First-principles data

We ran PBEsol on CoNiCu2 [P4/mmm, tetragonal] (remark: doubtful: the cell and its end members may not have kept one structure) and found that its mixing enthalpy with respect to Pm-3m Ni3Co and Pm-3m Cu3Co is 32.44 meV/atom.